Simulation summary

| Formula | Symmetry | Method | Spin splitting of the valence band [meV] | Valence-band spin-splitting coefficient α [eV Å] | CB spin splitting [meV] | Spin-splitting strength α in the conduction band [eV Å] |
|---|---|---|---|---|---|---|
| In2Se2Te | C2/m, monoclinic | r2SCAN+SOC | 0.00 | 0.00 | 0.00 | 0.00 |